Compound & Space group & Functional & Calculated band gap [eV] \\
\hline
RbNi(SeH)Se & Cmce & DD-r2SCANH with spin-orbit coupling & 2.1 \\
Sr2Au3Cd & Cm & DFT (r2SCAN) & 0.0 \\